According to MACE-MPA-0 (machine-learned potential), LuScSi2O7 (C2) has a V/N of 12.3 Å^3/atom.
At the r²SCAN level, CoZr2Si2 (C2/m, no. 12) (+1.6% uniaxial strain along [010]) shows a wavenumber of the lowest-lying optical phonon at the Brillouin zone centre (negative if imaginary) of 125.5 cm^-1.